compound & theory & remark & E$_a$ from the adsorbed reactant [eV] & transition-state energy relative to the gas-phase reactant [eV] \\
\hline
the reaction Al(N(CH3)2)3* → Al(N(CH3)2)2* + N(CH3)2* on Al/Ru-terminated RuAl(110) & optB88-vdW//rev-vdW-DF2 & the same calculation in rev-vdW-DF2 missed its lab check & 0.57 & -2.36 \\